Simulation summary

Calculations on a defect pair of a C vacancy and a Si vacancy in 4H-SiC (4H polytype, charge -3, spin 1/2, on the hexagonal site of C and the quasi-cubic site of Si, about Cs symmetry, nucleus: Si with 3 C at 1.90 to 1.95 Å, 3.06 Å from the atom with the most spin, mean of 2 alike) with HSE (remark: the isotropic part lacks core polarization) yield a smallest-magnitude principal value of the ²⁹Si hyperfine tensor of -48.5 MHz, a middle principal silicon-29 HFC value by magnitude of -52.6 MHz and a ²⁹Si principal hyperfine coupling constant of largest magnitude of -79.8 MHz.
Calculations on Au on Si's site next to B on Si's site in diamond cubic Si (Fd-3m) (charge +1, spin 1/2, about C3v symmetry, nucleus: Si with 4 Si at 2.35 to 2.38 Å, 7.92 Å from the atom with the most spin, mean of 3 alike) with HSE (remark: sensitive to the k-mesh; rough, as it's sensitive to the k-mesh; the isotropic part lacks core polarization) yield a smallest-magnitude principal value of the ²⁹Si hyperfine tensor of -2.00 MHz, a middle principal silicon-29 HFC value by magnitude of -2.25 MHz and a ²⁹Si principal hyperfine coupling constant of largest magnitude of -5.84 MHz.
Calculations on a defect pair of a C-on-N substitution and a N vacancy in beta-Si3N4 (charge +1, spin 1/2, on the N site with 3 Si at a mean 1.74 Å and the N site with 3 Si at a mean 1.74 Å, about C1 symmetry, nucleus: Si with 2 N at 1.74 Å and 1 C at 1.85 Å, 1.85 Å from the atom with the most spin) with HSE (remark: this charge is never the stable one; the isotropic part lacks core polarization) yield a smallest-magnitude principal value of the ²⁹Si hyperfine tensor of 32.9 MHz, a middle principal silicon-29 HFC value by magnitude of 33.3 MHz and a ²⁹Si principal hyperfine coupling constant of largest magnitude of 36.6 MHz.
With HSE, we obtain for As on Si's site next to P on Si's site in α-quartz SiO2 (P3221) (charge -1, spin 1/2, about C1 symmetry, nucleus: Si with 4 O at 1.59 to 1.63 Å, 3.11 Å from the atom with the most spin) (remark: this charge is never the stable one; the isotropic part lacks core polarization) a smallest-magnitude principal value of the ²⁹Si hyperfine tensor of -13.3 MHz, a middle principal silicon-29 HFC value by magnitude of -13.5 MHz and a ²⁹Si principal hyperfine coupling constant of largest magnitude of -17.3 MHz.